Simulation summary

cubic barium zirconium titanium oxide (Ba₂ZrTiO₆) (No. 225), N replacing O, N doping level: 8.33% / mBJ / net spin magnetic moment per cell 1 Bohr magnetons / largest atomic spin magnetic moment 0.563 Bohr magnetons
triclinic Ba₂NaAgCu₂O₄ (No. 2), Pd replacing Cu (6-fold site), 1 of 6 replaced / DFT-PBE / net spin magnetic moment per cell 1 Bohr magnetons / largest atomic spin magnetic moment 0.447 Bohr magnetons